Computed values

Task: estimate the r²SCAN with semicore states result for an O atom (bonded to 1 In and 3 Zn at 1.89 to 2.25 Å) in a-InGaZnO (In:Ga:Zn = 2:1:1) (defect-free, quenched sample 8) (remark: such values missed their lab check; a learned potential made the glass).
Answer: quadrupole coupling C_Q of ¹⁷O 1.42 MHz

Q: What does HSE06 on r²SCAN geometries give for an O atom (bonded to 1 In, 1 Ga and 2 Zn; 3.06 Å from the defect) at interstitial H (charge -1; as a hydroxyl; nearest metals Ga at 2.3 Å, Zn at 2.4 Å, In at 3.0 Å, Ga at 3.1 Å and In at 3.1 Å) in a-InGaZnO (In:Ga:Zn = 1:1:2) (remark: such values missed their lab check; a learned potential made the glass; it may ionize in a larger cell; metals trap two of the electrons, and in HSE06 such forms are almost never as stable as charge +1)?
A: The quadrupole coupling C_Q of ¹⁷O is -3.22 MHz.

Q: What does LAK on r²SCAN geometries give for an O atom (bonded to 4 In; 3.71 Å from the defect) at an O vacancy (charge +2; the missing O was bonded to 2 In and 1 Ga; nearest metals Ga at 2.0 Å, In at 2.3 Å, In at 2.6 Å, Ga at 2.9 Å and Ga at 3.7 Å) in amorphous In-Ga-O with In:Ga = 2:1 (remark: such values missed their lab check; a learned potential made the glass)?
A: The quadrupole coupling C_Q of ¹⁷O is 3.53 MHz.

Q: What does r²SCAN give for an O atom (bonded to 1 In and 2 Ga; 4.00 Å from the defect) at an O vacancy holding one H (charge +1; as H on metal; the missing O was bonded to 1 In, 1 Ga and 1 Zn; nearest metals In at 1.7 Å, Zn at 2.1 Å, Ga at 2.4 Å, In at 3.2 Å and In at 3.4 Å) in amorphous In-Ga-Zn oxide (In:Ga:Zn = 2:3:1) (remark: such values missed their lab check; a learned potential made the glass; includes a lasting rearrangement of the glass)?
A: The quadrupole coupling C_Q of ¹⁷O is 4.14 MHz and the field-gradient asymmetry η is 0.59.

Task: estimate the LAK on r²SCAN geometries result for an O atom (bonded to 3 In; 2.42 Å from the defect) at two interstitial H from a split H2 (charge 0; as one H on metal and a hydroxyl; the metals nearest to either H are Zn at 1.9 Å, In at 1.9 Å, Ga at 2.4 Å, In at 2.5 Å and Zn at 3.2 Å) in a-InGaZnO4 (low density, 4.75 g/cc) (remark: such values missed their lab check; a learned potential made the glass).
Answer: quadrupole coupling C_Q of ¹⁷O 5.18 MHz

Q: What does r²SCAN give for an O atom (bonded to 4 In; 3.87 Å from the defect) at an O vacancy (charge 0; the missing O was bonded to 4 In; nearest metals In at 1.6 Å, In at 1.9 Å, In at 2.0 Å, In at 2.7 Å and In at 3.6 Å) in a-InGaZnO (In:Ga:Zn = 4:1:1) (remark: such values missed their lab check; a learned potential made the glass)?
A: The quadrupole coupling C_Q of ¹⁷O is -1.89 MHz and the field-gradient asymmetry η is 0.67.

Q: What does r²SCAN with semicore states give for an O atom (bonded to 4 Zn at 1.94 to 2.01 Å) in amorphous Ga-Zn-O with Ga:Zn = 1:5 (defect-free, quenched sample 6) (remark: such values missed their lab check; a learned potential made the glass)?
A: The quadrupole coupling C_Q of ¹⁷O is -1.88 MHz.

Task: estimate the LAK on r²SCAN geometries result for an O atom (bonded to 2 In and 2 Zn; 3.46 Å from the defect) at an O vacancy holding one H (charge -1; as H on metal; the missing O was bonded to 4 In; nearest metals In at 1.7 Å, In at 1.8 Å, In at 2.2 Å, In at 2.4 Å and Zn at 3.2 Å) in a-InGaZnO (In:Ga:Zn = 5:1:3) (remark: such values missed their lab check; a learned potential made the glass; it may ionize in a larger cell; metals trap two of the electrons, and in HSE06 such forms are almost never as stable as charge +1; the sign means little, as η is near 1).
Answer: quadrupole coupling C_Q of ¹⁷O 1.69 MHz

Q: What does r²SCAN with semicore states give for an O atom (bonded to 1 Ga and 3 Zn at 1.87 to 2.19 Å) in amorphous In-Ga-Zn oxide (In:Ga:Zn = 1:3:2) (defect-free, quenched sample 8) (remark: such values missed their lab check; a learned potential made the glass)?
A: The quadrupole coupling C_Q of ¹⁷O is -3.09 MHz.

Task: estimate the HSE06 on r²SCAN geometries result for an O atom (bonded to 4 Ga; 2.84 Å from the defect) at an O vacancy (charge +2; the missing O was bonded to 3 Ga; nearest metals Ga at 1.7 Å, Ga at 2.4 Å, Ga at 2.7 Å, Ga at 2.9 Å and Ga at 3.2 Å) in amorphous Ga-Zn-O with Ga:Zn = 5:1 (remark: such values missed their lab check; a learned potential made the glass).
Answer: quadrupole coupling C_Q of ¹⁷O 2.57 MHz

Q: What does HSE06 on r²SCAN geometries give for an O atom (bonded to 3 In; to 4 In without the defect; 1.44 Å from the defect) at an O vacancy (charge +2; the missing O was bonded to 4 In; nearest metals In at 2.2 Å, In at 2.2 Å, In at 2.4 Å, In at 2.4 Å and In at 3.0 Å) in amorphous In-Zn oxide (In:Zn = 5:1) (remark: such values missed their lab check; a learned potential made the glass)?
A: The quadrupole coupling C_Q of ¹⁷O is -3.52 MHz.

Q: What does r²SCAN give for an O atom (bonded to 1 In and 2 Ga; 3.12 Å from the defect) (the lower in coupling of 2 such) at interstitial H (charge -1; as a hydroxyl; nearest metals Ga at 2.4 Å, In at 2.6 Å, Ga at 2.7 Å, Ga at 2.9 Å and Ga at 2.9 Å) in amorphous In-Ga-O with In:Ga = 1:5 (remark: such values missed their lab check; a learned potential made the glass; metals trap two of the electrons, and in HSE06 such forms are almost never as stable as charge +1)?
A: The quadrupole coupling C_Q of ¹⁷O is 2.94 MHz and the field-gradient asymmetry η is 0.56.

Q: What does HSE06 on r²SCAN geometries give for an O atom (bonded to 1 Ga and 3 Zn; 2.79 Å from the defect) at an O vacancy holding one H (charge -1; as H on metal; the missing O was bonded to 1 In, 1 Ga and 2 Zn; nearest metals Zn at 1.9 Å, Zn at 2.0 Å, Ga at 2.0 Å, In at 2.2 Å and Zn at 2.8 Å) in amorphous In-Ga-Zn oxide (In:Ga:Zn = 1:3:6) (remark: such values missed their lab check; a learned potential made the glass; it may ionize in a larger cell; metals trap two of the electrons, and in HSE06 such forms are almost never as stable as charge +1)?
A: The quadrupole coupling C_Q of ¹⁷O is 3.34 MHz.

Q: What does LAK on r²SCAN geometries give for an O atom (bonded to 2 Ga and 1 Zn; 3.93 Å from the defect) at interstitial H (charge +1; as a hydroxyl; nearest metals Zn at 2.4 Å, Zn at 2.5 Å, Zn at 2.5 Å, Ga at 3.0 Å and Zn at 3.0 Å) in amorphous Ga-Zn-O with Ga:Zn = 1:1 (remark: such values missed their lab check; a learned potential made the glass)?
A: The quadrupole coupling C_Q of ¹⁷O is 4.89 MHz.

Task: estimate the r²SCAN result for an O atom (bonded to 1 In and 2 Ga; 3.01 Å from the defect) at an O vacancy holding two H (charge +2; as one H on metal and a hydroxyl; the missing O was bonded to 1 In, 1 Ga and 1 Zn; nearest metals Zn at 1.9 Å, Ga at 2.1 Å, In at 2.9 Å, Ga at 3.3 Å and Ga at 3.3 Å) in a-InGaZnO (In:Ga:Zn = 1:2:1) (remark: such values missed their lab check; a learned potential made the glass).
Answer: quadrupole coupling C_Q of ¹⁷O 6.27 MHz and field-gradient asymmetry η 0.15

Q: What does LAK on r²SCAN geometries give for an O atom (bonded to 1 In and 3 Ga; to 1 In and 2 Ga without the defect; 3.87 Å from the defect) at interstitial H (charge -1; as H on metal; nearest metals In at 1.8 Å, Ga at 2.0 Å, Zn at 2.0 Å, Ga at 2.8 Å and Ga at 3.1 Å) in a-InGaZnO (In:Ga:Zn = 3:2:1) (remark: such values missed their lab check; a learned potential made the glass; usually not the lowest form at this charge)?
A: The quadrupole coupling C_Q of ¹⁷O is -3.40 MHz.

Q: What does r²SCAN with semicore states give for an O atom (bonded to 1 In, 1 Ga and 1 Zn at 1.84 to 2.08 Å) in a-InGaZnO (In:Ga:Zn = 1:4:1) (defect-free, quenched sample 6) (remark: such values missed their lab check; a learned potential made the glass)?
A: The quadrupole coupling C_Q of ¹⁷O is 4.64 MHz.

Q: What does HSE06 on r²SCAN geometries give for an O atom (bonded to 2 In and 1 Ga; 2.78 Å from the defect) at an O vacancy (charge 0; the missing O was bonded to 3 In and 1 Ga; nearest metals Ga at 1.6 Å, In at 2.1 Å, In at 2.3 Å, In at 2.6 Å and In at 3.2 Å) in amorphous In-Ga-O with In:Ga = 1:1 (remark: such values missed their lab check; a learned potential made the glass)?
A: The quadrupole coupling C_Q of ¹⁷O is 5.72 MHz.

Task: estimate the r²SCAN result for an O atom (bonded to 1 In, 1 Ga and 2 Zn; 3.18 Å from the defect) at interstitial H (charge -1; as H on metal; nearest metals Zn at 1.7 Å, Zn at 1.8 Å, In at 3.0 Å, Ga at 3.0 Å and In at 3.2 Å) in a-InGaZnO (In:Ga:Zn = 2:1:2) (remark: such values missed their lab check; a learned potential made the glass; usually not the lowest form at this charge).
Answer: quadrupole coupling C_Q of ¹⁷O 2.93 MHz and field-gradient asymmetry η 0.63

Q: What does r²SCAN with semicore states give for an O atom (bonded to 2 Ga and 2 Zn at 1.85 to 2.11 Å) in amorphous Ga-Zn-O with Ga:Zn = 2:1 (defect-free, quenched sample 7) (remark: such values missed their lab check; a learned potential made the glass)?
A: The quadrupole coupling C_Q of ¹⁷O is 3.17 MHz.

Q: What does LAK on r²SCAN geometries give for an O atom (bonded to 1 Ga and 2 Zn; to 1 Ga and 3 Zn without the defect; 2.60 Å from the defect) at an O vacancy holding one H (charge -1; as H on metal; the missing O was bonded to 4 Zn; nearest metals Zn at 1.7 Å, Zn at 2.0 Å, Zn at 2.3 Å, Zn at 2.7 Å and Zn at 3.3 Å) in amorphous Ga-Zn-O with Ga:Zn = 1:2 (remark: such values missed their lab check; a learned potential made the glass; it may ionize in a larger cell; metals trap two of the electrons, and in HSE06 such forms are almost never as stable as charge +1; includes a lasting rearrangement of the glass)?
A: The quadrupole coupling C_Q of ¹⁷O is 4.44 MHz.

Task: estimate the HSE06 on r²SCAN geometries result for an O atom (bonded to 4 In; 2.95 Å from the defect) at interstitial H (charge +1; as a hydroxyl; nearest metals In at 2.6 Å, In at 2.7 Å, In at 2.7 Å, Zn at 2.9 Å and Ga at 2.9 Å) in a-InGaZnO (In:Ga:Zn = 5:1:6) (remark: such values missed their lab check; a learned potential made the glass; includes a lasting rearrangement of the glass).
Answer: quadrupole coupling C_Q of ¹⁷O 3.77 MHz

Q: What does LAK on r²SCAN geometries give for an O atom (bonded to 1 In and 2 Ga; 2.57 Å from the defect) at interstitial H (charge -1; as H on metal; nearest metals In at 1.8 Å, In at 2.0 Å, Ga at 2.7 Å, Ga at 2.9 Å and Ga at 3.0 Å) in amorphous In-Ga oxide (In:Ga = 1:2) (remark: such values missed their lab check; a learned potential made the glass; usually not the lowest form at this charge; the sign means little, as η is near 1)?
A: The quadrupole coupling C_Q of ¹⁷O is -5.02 MHz.

Task: estimate the LAK on r²SCAN geometries result for an O atom (bonded to 2 In and 2 Zn; 3.79 Å from the defect) at an O vacancy holding one H (charge +1; as H on metal; the missing O was bonded to 1 In and 3 Zn; nearest metals Zn at 2.0 Å, Zn at 2.1 Å, In at 2.4 Å, Zn at 2.8 Å and Zn at 3.4 Å) in amorphous In-Zn-O with In:Zn = 1:3 (remark: such values missed their lab check; a learned potential made the glass).
Answer: quadrupole coupling C_Q of ¹⁷O 1.08 MHz

Task: estimate the r²SCAN result for an O atom (bonded to 3 Ga; 3.54 Å from the defect) at interstitial H (charge +1; as a hydroxyl; nearest metals Ga at 2.4 Å, Ga at 2.4 Å, Ga at 2.8 Å, Ga at 3.0 Å and Ga at 3.3 Å) in non-crystalline Ga2O3 (remark: such values missed their lab check; a learned potential made the glass).
Answer: quadrupole coupling C_Q of ¹⁷O 5.47 MHz and field-gradient asymmetry η 0.38

Q: What does r²SCAN give for an O atom (bonded to 2 In and 1 Ga; 3.03 Å from the defect) at an O vacancy holding one H (charge +1; as H on metal; the missing O was bonded to 3 In and 1 Ga; nearest metals Ga at 1.8 Å, In at 2.2 Å, In at 2.3 Å, In at 2.8 Å and Ga at 3.4 Å) in amorphous In-Ga-O with In:Ga = 3:1 (remark: such values missed their lab check; a learned potential made the glass)?
A: The quadrupole coupling C_Q of ¹⁷O is 4.08 MHz and the field-gradient asymmetry η is 0.35.

Task: estimate the LAK on r²SCAN geometries result for an O atom (bonded to 2 In and 2 Zn at 1.89 to 2.26 Å) in a-InGaZnO (In:Ga:Zn = 2:1:3) (defect-free, quenched sample 3) (remark: such values missed their lab check; a learned potential made the glass).
Answer: quadrupole coupling C_Q of ¹⁷O 0.95 MHz

Task: estimate the r²SCAN result for an O atom (bonded to 4 Zn; 3.36 Å from the defect) at an O vacancy holding two H (charge 0; as two H on metals; the missing O was bonded to 2 In and 2 Zn; nearest metals Zn at 2.1 Å, Zn at 2.1 Å, In at 2.2 Å, In at 2.8 Å and Zn at 3.2 Å) in amorphous In-Zn oxide (In:Zn = 1:5) (remark: such values missed their lab check; a learned potential made the glass).
Answer: quadrupole coupling C_Q of ¹⁷O -2.77 MHz and field-gradient asymmetry η 0.27

Task: estimate the LAK on r²SCAN geometries result for an O atom (of a hydroxyl; neighbours Zn at 1.96 Å (which has 5 O), Zn at 2.02 Å (4 O), Zn at 2.03 Å (4 O); H at 0.968 Å; 0.97 Å from the defect) at interstitial H (charge +1; as a hydroxyl; nearest metals Zn at 2.5 Å, Zn at 2.6 Å, Zn at 2.6 Å, Zn at 2.7 Å and Zn at 2.9 Å) in amorphous In-Zn oxide (In:Zn = 1:2) (remark: such values missed their lab check; a learned potential made the glass).
Answer: quadrupole coupling C_Q of ¹⁷O -7.44 MHz and field-gradient asymmetry η 0.21

Task: estimate the LAK on r²SCAN geometries result for an O atom (bonded to 3 In; 3.32 Å from the defect) at an O vacancy (charge 0; the missing O was bonded to 4 In; nearest metals In at 1.4 Å, In at 2.0 Å, In at 2.4 Å, In at 2.5 Å and Zn at 3.3 Å) in amorphous In-Zn-O with In:Zn = 1:1 (remark: such values missed their lab check; a learned potential made the glass).
Answer: quadrupole coupling C_Q of ¹⁷O 5.71 MHz